LaY (R3̄m, No. 166), at a pressure of 4 GPa by SCAN (remark: doubtful: it includes the strain energy of another functional's geometry) => H − H(P6̄m2) -59.50 meV atom⁻¹
CoPt (R3̄m, No. 166), at a pressure of 4 GPa by WC (remark: doubtful: it includes the strain energy of another functional's geometry) => H − H(P6̄m2) -3.04 meV atom⁻¹